| formula | space group | functional | mixing energy relative to FeIr<sub>2</sub> and CoIr<sub>2</sub> in the P-3m1 structure [meV per atom] | Poisson's ratio (Voigt–Reuss–Hill average) | longitudinal wave speed c<sub>L</sub> in a polycrystal [km s⁻¹] | isotropic aggregate V<sub>S</sub> [km s⁻¹] | θ<sub>D</sub> from elastic constants [K] |
|---|---|---|---|---|---|---|---|
| trigonal CoFe<sub>2</sub>Ir<sub>6</sub> | P-31m, No. 162 | PBEsol | -6.844 | 0.243 | 5.537 | 3.226 | 451.6 |